uncovered TiN(100) compared with amorphous SiO2 having an OH density of 4.1 nm⁻², initial uptake of tricarbonyl(trimethylenemethane)ruthenium after the inhibitor benzotriazole (100 Pa; a layer with a one-molecule gap in each cell wherever it stays), precursor supplied at 10 Pa by transition-state theory on r²SCAN+rVV10 (no better than guessing on published processes) (remark: this method missed its lab check on sticking probabilities; first steps on ideal surfaces, not a film's selectivity; one patch of a glass that a learned potential made; the limits are for a further step that takes 1 s or no time; the reference surface relaxed to a lower form; the slab has a lower form; this approach missed its lab check on selectivity; uptake on SiO2 may be too low; uptake on TiN(100) is rough) => lower bound on log10 of the TiN(100):SiO2 uptake-rate ratio at 250 °C -18.3, lower bound on log10 of the TiN(100):SiO2 uptake-rate ratio at 350 °C -17.5, upper limit of the base-10 logarithm of the uptake rate on TiN(100) relative to SiO2 at 250 °C -16.4, upper limit of the base-10 logarithm of the uptake rate on TiN(100) relative to SiO2 at 350 °C -12.8